Simulation summary

Compound; Case; Method; Remark; IR intensity per cell from the dynamic dipole normal to the surface [km/mol]
alpha-cristobalite SiO2 (101) surface carrying 4.9 × 10¹⁴ single silanols/cm²; "band of the Hf-O stretch of OH bonded to Hf (mixed with the bend of OH bonded to Hf; the 2nd highest in wavenumber of 3 such; one mode per cell) at the reacting site before the step Hf-O-H* + GaMe3 → Hf-O-GaMe2* + CH4 (earlier: HfCl4 binds at O-H and loses Cl as HCl, then H2O replaces the grafted group's Cl with OH, releasing HCl (three times)), cell area 1.6 nm²"; PBEsol; "not checked against measurements; less sure, as it couples to atoms that were held"; 1.7
Si(111) with adsorbed H covering the rest of the surface; band of the Si-Cl stretch of Cl bonded to Si (one mode per cell) at the reacting site after the step SiHCl3(g) → SiHCl2* + Cl* (at two neighbouring top atoms (bare Si and bare Si)), cell area 1.2 nm²; rev-vdW-DF2; "not checked against measurements; the product may have lower forms"; 6.9